Computed values

According to r2SCAN-L, Al4SnSiSe2 (I-4) has a harmonic mean of the directional hole effective masses of 0.523 mₑ and a ΔH<sub>mix</sub> relative to Al<sub>2</sub>SiSe (I-42d) and Al<sub>2</sub>SnSe (I-42d) of 12.81 meV atom⁻¹.

At the HSE06 hybrid DFT level, tetragonal Cs<sub>2</sub>LiDyBr<sub>6</sub> (P4/mmm) shows a net spin moment of 0.50 μB per atom.

According to AM05, the (110) facet of tetragonal TaPd (P4/mmm) (9.8 Å thick film) (remark: doubtful: it includes the strain energy of another functional's geometry) has a surface energy σ of 2.73 J m-2.

At the vdW-DF2 level, hexagonal BaRh<sub>3</sub>B<sub>2</sub> (P6/mmm) shows a N(E) within ~0.4 eV of E<sub>F</sub> of 0.322 states/eV per atom.